r2SCAN+rVV10 run on Nd-doped polar orthorhombic ZrO2 (Pca2₁) with Nd on 6.25% of cation sites and charge-compensating vacancies on 1.56% of O sites, stress-free, single Zr30Nd2O63 special quasirandom structure, collective polarization reversal through the Pbcm intermediate with oxygen crossing the cation planes finished: anion switching displacement relative to the cations (mean) = 0.710 angstrom, path-averaged Z* per anion = -2.02 e
GGA-PBEsol run on cation–anion co-doped tetragonal HfO2 (P42/nmc) with Sc on 6.25% of cation sites and F on 3.12% of anion sites, relaxed lattice parameters and positions (zero stress), one Hf30Sc2O62F2 SQS, no configurational averaging (remark: not checked against measurements) finished: shortest cell edge in the pseudocubic setting = 5.051 angstrom, intermediate pseudocubic lattice parameter = 5.054 angstrom, largest pseudocubic lattice parameter = 5.174 angstrom